Computed values

compound & system & method & remark & result \\
\hline
the gas-phase oxidative addition Ni(CO)3 + SiHCl3 → NiH(SiCl3)(CO)3 & - & collision-limit rate theory on PBE0-D3(BJ)//ωB97X-D3(BJ) & the same calculation in ωB97M-V missed its lab check on rates; no saddle was found, and the real rate may be far lower; may be far slower at low pressure; the bond is only partly broken in the product & log10 k$_∞$ at 100 °C (upper limit, k$_∞$ in cm³ molecule⁻¹ s⁻¹) -10.9; log10 k$_∞$ at 200 °C (upper limit, k$_∞$ in cm³ molecule⁻¹ s⁻¹) -11.6; log10 k$_∞$ at 300 °C (upper limit, k$_∞$ in cm³ molecule⁻¹ s⁻¹) -12.1; log10 k$_∞$ at 400 °C (upper limit, k$_∞$ in cm³ molecule⁻¹ s⁻¹) -12.4 \\
the gas-phase protolysis RuH2Cl2 + H2 → RuH3Cl + HCl & - & collision-limit rate theory on PBE0-D3(BJ)//ωB97X-D3(BJ) & the same calculation in ωB97M-V missed its lab check on rates; no saddle was found, and the real rate may be far lower; a species has a lower, rearranged form; the pair may lose H2 instead; needs a change of spin, so may be far slower; a species is a high-lying singlet, not what would really form & upper limit of log10 of the reaction rate constant in cm³ per molecule per second (S = 0 pathway, 100 °C, P → ∞) -24.2; upper limit of log10 of the reaction rate constant in cm³ per molecule per second (S = 0 pathway, 200 °C, P → ∞) -20.8; upper limit of log10 of the reaction rate constant in cm³ per molecule per second (S = 0 pathway, 300 °C, P → ∞) -18.6; upper limit of log10 of the reaction rate constant in cm³ per molecule per second (S = 0 pathway, 400 °C, P → ∞) -17.0 \\
gas-phase ligand-exchange reaction AlH$_2$F + BH$_3$ → AlH$_3$ + BH$_2$F & - & collision-limit rate theory on ωB97M-V//ωB97X-D3(BJ) & not checked against measurements; no saddle was found, and the real rate may be far lower; the pair may be trapped as a complex & log10 k$_∞$ at 100 °C (upper limit, k$_∞$ in cm³ molecule⁻¹ s⁻¹) -14.6; log10 k$_∞$ at 200 °C (upper limit, k$_∞$ in cm³ molecule⁻¹ s⁻¹) -13.4; log10 k$_∞$ at 300 °C (upper limit, k$_∞$ in cm³ molecule⁻¹ s⁻¹) -12.6; log10 k$_∞$ at 400 °C (upper limit, k$_∞$ in cm³ molecule⁻¹ s⁻¹) -12.1 \\
gas-phase protolysis Ir(acac)(CO)2 + (CH3)3CNH2 → Ir((CH3)3CNH)(CO)2 + Hacac & Hacac: acetylacetone (enol), acac: acetylacetonate & collision-limit rate theory on PBE0-D3(BJ)//ωB97X-D3(BJ) & the same calculation in ωB97M-V missed its lab check on rates; no saddle was found, and the real rate may be far lower & log10 k$_∞$ at 100 °C (upper limit, k$_∞$ in cm³ molecule⁻¹ s⁻¹) -24.4; log10 k$_∞$ at 200 °C (upper limit, k$_∞$ in cm³ molecule⁻¹ s⁻¹) -21.1; log10 k$_∞$ at 300 °C (upper limit, k$_∞$ in cm³ molecule⁻¹ s⁻¹) -18.9; log10 k$_∞$ at 400 °C (upper limit, k$_∞$ in cm³ molecule⁻¹ s⁻¹) -17.3 \\